Calculated properties

r2SCAN+D3(BJ) run on NbOBr3 (C2/m, No. 12) finished: average Nb-site bond length (3 nearest neighbors) = 2.029 angstrom